Simulation summary

- pristine TiN(100), reaction Hf(NMe2)4 → C8H23HfN4* + H* (by C-H scission, on the surface's metal atoms; Hf(NMe2)4 = tetrakis(dimethylamido)hafnium) at a full inhibitor layer of butanethiol (bound by BuSH → C4H9S* + ½ H2; 5.6 per nm²), at a gas pressure of 10 Pa, in a 1.78 nm² simulation cell: transition-state theory on optB88-vdW//r2SCAN+rVV10 (remark: not checked against measurements; from a constrained structure, not a true saddle; the inhibitors move aside, over an unknown barrier; the reference layer relaxed to a lower form; with estimated vibrations) log10 of the reactive sticking coefficient at 250 °C -58.0
- clean W(110) surface, reaction TiCl4 → TiCl2* + Cl* + Cl* (in which further bonds part too), at a gas pressure of 10 Pa, in a 1.13 nm² simulation cell: transition-state theory on r2SCAN+rVV10 (remark: this method missed its lab check on sticking probabilities; an upper limit; no saddle was found) log10 of the reactive sticking coefficient at 250 °C 0.0
- clean Mo(110) surface, reaction Mo(PhEt)2 → C16H19Mo* + H* (by C-H scission; Mo(PhEt)2 = bis(ethylbenzene)molybdenum) at a full inhibitor layer of aniline (bound by aniline → C6H6N* + ½ H2; 2.6 per nm²), less one molecule per cell,, at a gas pressure of 10 Pa, in a 1.54 nm² simulation cell: transition-state theory on optB88-vdW//r2SCAN+rVV10 (remark: not checked against measurements; a spectator ligand has slipped on or left its metal; a structure isn't fully relaxed; with estimated vibrations) log10 of the reactive sticking coefficient at 250 °C 0.0